DD-RSH-CAM predicts that the point defect F_Se in bismuth diselenide (C2/m, monoclinic) (Wyck. 4i, x/a = 0.35, y/b = 0, z/c = 0.39) has a trap level Et − Ev (1+/0) of 1.06 eV and a trap depth Ec − Et (1+/0) of 0.00 eV.
DFT-r2SCAN gives the neutral point defect v_V in D022 VPd₃ (vanadium-rich environment) an unrelaxed defect formation energy of 2.48 eV and a change in total magnetization of 1.6 μ_B.
r²SCAN with HSE06 band edges predicts that the point defect Al_Ge in type-II clathrate germanium (96g position, fractional coordinates 0.07, 0.07, 0.37, growth environment where the defect forms most readily) has a formation energy with the Fermi level at midgap of 0.69 eV.
DFT-r2SCAN predicts that TiGe₂O₆(100) surface (C2/c, monoclinic) (terminated by 2 O, with Ge beneath and, on the other side, O-terminated, with Ti beneath) has a γ_avg of 0.60 J/m^2, a position of filled surface states above the valence band edge of 0.30 eV and a tensile surface stress averaged over both faces and all in-plane directions of 1.7 N/m.